Calculated properties

## Co4Cu in I4/m, tetragonal
MACE-MPA-0 (machine-learned potential) results
bulk modulus: 178 GPa

## GdY2Zn6Al6 in Fmmm, orthorhombic
HSE06 hybrid DFT results
magnetic moment: 0.48 μB per atom